Computed values

Calculations on the step with initial state cyclo[C(CH2CH3)(O)CHCHCHCHCH]* and final state CH3CH2C(O)CHCHCHCHCH* on Mo (110) with harmonic transition-state theory on r²SCAN+rVV10//rev-vdW-DF2 (remark: the same calculation in rev-vdW-DF2 missed its lab check on barriers) yield a log₁₀ of the forward rate constant kf (s⁻¹) at 200 °C of 9.0, a log₁₀ of the forward rate constant kf (s⁻¹) at 300 °C of 9.7, a log₁₀ of the forward rate constant kf (s⁻¹) at 400 °C of 10.2 and a log10 of the reverse rate coefficient in s⁻¹ at 300 °C of 3.6.
With harmonic transition-state theory on rev-vdW-DF2, we obtain for the reaction SiHOC(CH3)(CHC(CH3)(O))* → acac* + SiH* on Rh(111) (acac: acetylacetonate) (remark: this method missed its lab check on barriers; the saddle has no imaginary mode on a rigid slab) a log₁₀ of the forward rate constant kf (s⁻¹) at 200 °C of 5.2, a log₁₀ of the forward rate constant kf (s⁻¹) at 300 °C of 6.5, a log₁₀ of the forward rate constant kf (s⁻¹) at 400 °C of 7.5 and a log10 of the reverse rate constant in s⁻¹ at 300 °C, per site at unit coverages of 9.1.
With harmonic transition-state theory on optB88-vdW//rev-vdW-DF2, we obtain for the reaction Ru(tmm)(CO)3* → Ru(CH2C(CH)CH2)(CO)3* + H* on Ru(10-11) (tmm: trimethylenemethane) (remark: the same calculation in rev-vdW-DF2 missed its lab check on barriers) a log₁₀ of the forward rate constant kf (s⁻¹) at 200 °C of 8.0, a log₁₀ of the forward rate constant kf (s⁻¹) at 300 °C of 8.9, a log₁₀ of the forward rate constant kf (s⁻¹) at 400 °C of 9.6, a log10 of the reverse rate constant in s⁻¹ at 300 °C, per site at unit coverages of 1.0 and a log10 of the reactive uptake coefficient per gas-surface collision at T = 300 °C of 0.0.
With harmonic transition-state theory on rev-vdW-DF2, we obtain for the reaction SiCl2OH* → SiCl2* + OH* on Mo/Si-terminated tetragonal MoSi2(110) (remark: this method missed its lab check on barriers) a log₁₀ of the forward rate constant kf (s⁻¹) at 200 °C of 5.3, a log₁₀ of the forward rate constant kf (s⁻¹) at 300 °C of 6.6, a log₁₀ of the forward rate constant kf (s⁻¹) at 400 °C of 7.4 and a log10 of the reverse rate constant in s⁻¹ at 300 °C, per site at unit coverages of 11.7.
Calculations on the reaction TiF4* + Si* → TiF3* + SiF* on Si-terminated C54-TiSi2(111) precovered with 8.8 Si per nm² (1.36 nm² cell) with harmonic transition-state theory on optB88-vdW//rev-vdW-DF2 (remark: the same calculation in rev-vdW-DF2 missed its lab check on clean surfaces' barriers; the barrier may be too low, as DFT didn't follow the whole path; DFT didn't follow the whole path) yield a base-10 logarithm of the per-site forward rate constant in s⁻¹ at 200 °C and unit coverages of 9.7, a base-10 logarithm of the per-site forward rate constant in s⁻¹ at 300 °C and unit coverages of 10.1, a base-10 logarithm of the per-site forward rate constant in s⁻¹ at 400 °C and unit coverages of 10.4 and a log10 of the reverse rate constant in s⁻¹ at 300 °C, per site at unit coverages of 9.6.
With harmonic transition-state theory on RPBE//rev-vdW-DF2, we obtain for *CHCCHC + *O → *CCHCC + *OH on Ir(211) a base-10 logarithm of the per-site forward rate constant in s⁻¹ at 200 °C and unit coverages of -3.3, a base-10 logarithm of the per-site forward rate constant in s⁻¹ at 300 °C and unit coverages of -0.4, a base-10 logarithm of the per-site forward rate constant in s⁻¹ at 400 °C and unit coverages of 1.6 and a log10 of the reverse rate constant in s⁻¹ at 300 °C, per site at unit coverages of 3.2.
Calculations on the O-transfer step from adsorbed WOF to the W(110) surface, WOF* → WF* + O* with harmonic transition-state theory on RPBE//rev-vdW-DF2 yield a log₁₀ of the forward rate constant kf (s⁻¹) at 200 °C of 3.4, a log₁₀ of the forward rate constant kf (s⁻¹) at 300 °C of 5.1, a log₁₀ of the forward rate constant kf (s⁻¹) at 400 °C of 6.3 and a log10 of the reverse rate constant in s⁻¹ at 300 °C, per site at unit coverages of 4.3.
With harmonic transition-state theory on optB88-vdW//rev-vdW-DF2, we obtain for CH2C(CH2)NH(ads) → CH2C(CH2)N(ads) + H(ads) on Si-terminated CoSi2(111) (remark: the same calculation in rev-vdW-DF2 missed its lab check on barriers) a log₁₀ of the forward rate constant kf (s⁻¹) at 200 °C of 3.7, a log₁₀ of the forward rate constant kf (s⁻¹) at 300 °C of 5.3, a log₁₀ of the forward rate constant kf (s⁻¹) at 400 °C of 6.4 and a log10 of the reverse rate constant in s⁻¹ at 300 °C, per site at unit coverages of 5.6.
Calculations on the reaction MoH2(Cp)* → MoH2* + (Cp)* on Mo/N-terminated β-Mo2N(001) with harmonic transition-state theory on r²SCAN+rVV10//rev-vdW-DF2 (remark: the same calculation in rev-vdW-DF2 missed its lab check on barriers; no saddle, and the path may rise further) yield a log₁₀ of the forward rate constant kf (s⁻¹) at 200 °C of -1.7, a log₁₀ of the forward rate constant kf (s⁻¹) at 300 °C of 0.8, a log₁₀ of the forward rate constant kf (s⁻¹) at 400 °C of 2.6 and a log10 of the reverse rate constant in s⁻¹ at 300 °C, per site at unit coverages of 6.8.
With harmonic transition-state theory on RPBE//rev-vdW-DF2, we obtain for the reaction Ru(C6H6)(chd)* → Ru(cyclo[CCHCHCHCHCH])(chd)* + H* on Ru/Si-terminated CsCl-type RuSi(110) (chd: 1,3-cyclohexadiene) (remark: the barrier may be too low, as DFT didn't follow the whole path; the reactant is unbound in this method, so this means little) a log₁₀ of the forward rate constant kf (s⁻¹) at 200 °C of 5.4, a log₁₀ of the forward rate constant kf (s⁻¹) at 300 °C of 6.6 and a log₁₀ of the forward rate constant kf (s⁻¹) at 400 °C of 7.5.
With harmonic transition-state theory on RPBE//rev-vdW-DF2, we obtain for CH3OH(ads) → CH3O(ads) + H(ads) on Al-terminated RuAl(100) a log₁₀ of the forward rate constant kf (s⁻¹) at 200 °C of 9.8, a log₁₀ of the forward rate constant kf (s⁻¹) at 300 °C of 10.3, a log₁₀ of the forward rate constant kf (s⁻¹) at 400 °C of 10.7, a log10 of the reverse rate constant in s⁻¹ at 300 °C, per site at unit coverages of 1.8 and a log10 of the reactive uptake coefficient per gas-surface collision at T = 300 °C of -3.7.